Within optB86b-vdW, the (100) surface of ZnO in Pbca (8.2 Å film) (remark: doubtful: it includes the strain energy of another functional's geometry) is found to have an E_surf of 0.80 J/m2.
Within r²SCAN+D3(BJ)-ATM+SOC, the (110) surface of LiNbOsSn intermetallic in F-43m (8.9 Å thick layer) (remark: doubtful: it includes the strain energy of another functional's geometry) is found to have an E_surf of 2.31 J/m2.
The (100) surface of BaLaAu4 intermetallic in I-4m2 (4.2 Å thick layer) was studied in GGA-PBEsol, where its E_surf equals 0.81 J/m2.
Within r²SCAN, the (010) surface of Ba2Ag intermetallic in Pnma (9.5 Å thick layer) is found to have an E_surf of 0.41 J/m2.
The (11-20) surface of NiAgCu3 intermetallic in R3m (6.5 Å thick layer) was studied in r²SCAN, where its E_surf equals 1.48 J/m2.
Within r²SCAN, the (10-10) surface of titanium iron phosphide TiFeP in P-62m (15.3 Å thick layer) (remark: doubtful: the reference from which the result counts may be unsound) is found to have an E_surf of 2.03 J/m2.
The (0001) surface of CaPd3Au2 in R-3m (21.0 Å film) was studied in SCAN+rVV10 (remark: doubtful: it includes the strain energy of another functional's geometry), where its E_surf equals 1.33 J/m2.
Within r²SCAN, WSb2S(010) surface in C2/m (4.8 Å thick layer) is found to have an E_surf of 0.82 J/m2.
The (110) surface of strontium lanthanum selenide SrLa4Se5 in I4/mmm (12.1 Å thick layer) was studied in r²SCAN, where its E_surf equals 0.55 J/m2.
Within r²SCAN, CdZn2SSe2(100) surface in I-4m2 (6.0 Å thick layer) is found to have an E_surf of 0.45 J/m2.
The (110) surface of Sr2PtH6 in Cmce (7.7 Å film) was studied in r²SCAN, where its E_surf equals 0.65 J/m2.
Within HISS, MgMnBi2S4Br2(010) surface in C2/m (7.8 Å thick layer) (remark: not the ground state; doubtful: it includes the strain energy of another functional's geometry) is found to have an E_surf of 0.38 J/m2.
Within mBEEF, the (100) surface of NiAl2 intermetallic in I4/mmm (4.0 Å thick layer) (remark: doubtful: it includes the strain energy of another functional's geometry) is found to have an E_surf of 1.58 J/m2.
Within r²SCAN+rVV10, the (10-11) surface of Nb2Co3Zn2 intermetallic in R-3m (10.7 Å thick layer) (remark: doubtful: it includes the strain energy of another functional's geometry) is found to have an E_surf of 2.62 J/m2.
Within HSEsol, the (11-20) surface of strontium platinum nickel oxide Sr2PtNiO6 in R-3 (11.1 Å thick layer) (remark: doubtful: it includes the strain energy of another functional's geometry) is found to have an E_surf of 1.20 J/m2.
Within r²SCAN, the (10-10) surface of V3W3Ge2 in R32 (3.9 Å film) is found to have an E_surf of 2.58 J/m2.